Calculations on the (100) facet of Pd7CuP2 [I4/mmm, No. 139] (3.9 Å slab) with LDA (remark: doubtful: it includes the strain energy of another functional's geometry) yield a surface energy of 1.7 J/m2.
Calculations on a neutral Mg-site vacancy (site 2 of 3) in SrMg5 [P4/mmm, No. 123] (54-site supercell) with HSE06 yield a density of states within about 0.4 eV of the Fermi level of 0.418 states/eV per atom.
Calculations on Ga5SiP2As3Sb [P1, No. 1] (near pair) with r²SCAN yield an interaction energy of the pair (negative for attraction) of -0.092 eV.
With MACE-MPA-0 (machine-learned potential), we obtain for Ti substituting for Nb (site 1 of 2) in HfNb3C4 [Cmmm] (1 in 12) a substitution energy of -0.7 eV.
With GAM, we obtain for the (110) facet of CoNi3Cu2 [P4mm, No. 99] (3.5 Å slab) (remark: doubtful) a spin polarisation near the Fermi level of -72.39 %.
Calculations on Ir3Ge [I4/mcm] with PET-OMat-S (machine-learned potential) yield a volume of 15 Å³/atom.
With MACE-MPA-0 (machine-learned potential), we obtain for GaAl2NP2 [Imm2, No. 44] a bulk modulus of 103 GPa.
With r²SCAN+D3(BJ)-ATM, we obtain for Ge incorporated on the Ga sublattice in a sheet of GaSF (1 in every 12 substituted) a net spin moment of the cell of 1 μB and a largest spin moment on one atom of 0.179 μB.
Calculations on the (110) facet of CaMgLaAg [P4mm, No. 99] (8.0 Å slab) with r²SCAN yield a work function of 3.0 eV.
With evGW@r²SCAN, we obtain for neutral antisite In on the Ga sublattice in ordered In0.25Ga0.25Al0.5P [Pmm2, No. 25] (64-site supercell) a calculated widest gap near the Fermi level of 2.127 eV and a calculated gap between filled and empty levels of 2.127 eV.
Calculations on Mo incorporated on the Zr sublattice in zircon (ZrSiO4) (1 in every 6 substituted) with BEEF-vdW (remark: doubtful: it includes the strain energy of another functional's geometry) yield a substitution energy of 7.3 eV.
Calculations on the (001) surface of PdSnS [P213] (9.2 Å film) with HSE06 yield a surface energy of 0.6 J/m2.